Compound, Case, Theory, Remark, Segregation energy from the film's middle (negative if favorable) [eV per Gd]
"slab model of the monoclinic ZrO2 (-111) surface (P21/c, free-standing, 6 cation layers)", "each face with 2 H2O taken up, 2 Gd-for-Zr substitution plus 1 O vacancy per 44 Å² cell, dopants at the surface", r2SCAN on r2SCAN+rVV10 geometries, the same calculation in r2SCAN+rVV10 missed its lab check, -0.896
a free-standing (101) film of 6 cation layers cut from tetragonal (P42/nmc) HfO2, "indexed on a 3.6 × 3.6 × 5.2 Å cell, with 2 H2O taken up on each face, doped with 2 Gd for Hf and 1 O vacancy per 45 Å² cell, dopants in the second cation layer at the face with the lower vacuum level before doping", LDA on r2SCAN+rVV10 geometries, the same calculation in r2SCAN+rVV10 missed its lab check; the doped film is only metastable with the dopants in the middle, 0.068